First-principles data

Calculations on D019 PuGa3 with DFT-r2SCAN yield a bare plasma frequency ωpl of 2.49 eV, an RMS Fermi velocity of 2.64 ×10⁵ m/s, a ρλ of 24.9 ×10⁻¹⁶ Ω m², an ωp,min of 2.14 eV, an ωp,max of 3.08 eV and a best-axis ρλ of 17.2 ×10⁻¹⁶ Ω m².
With DFT-r2SCAN, we obtain for Sr2NiPtN in P4/mmm a bare plasma frequency ωpl of 3.24 eV, an RMS Fermi velocity of 4.91 ×10⁵ m/s, a ρλ of 23.3 ×10⁻¹⁶ Ω m², an ωp,min of 1.43 eV, an ωp,max of 5.23 eV and a best-axis ρλ of 9.10 ×10⁻¹⁶ Ω m².
With DFT-r2SCAN, we obtain for PaNp2S6 (protactinium neptunium sulfide) in Immm a bare plasma frequency ωpl of 0.51 eV, an RMS Fermi velocity of 0.74 ×10⁵ m/s, a ρλ of 155 ×10⁻¹⁶ Ω m², an ωp,min of 0.42 eV, an ωp,max of 0.65 eV and a best-axis ρλ of 110 ×10⁻¹⁶ Ω m².
Calculations on the Hf-Ru-Ga compound Hf6Ru7Ga16 in Fm-3m with DFT-r2SCAN yield a bare plasma frequency ωpl of 2.45 eV, an RMS Fermi velocity of 2.75 ×10⁵ m/s and a ρλ of 25.7 ×10⁻¹⁶ Ω m².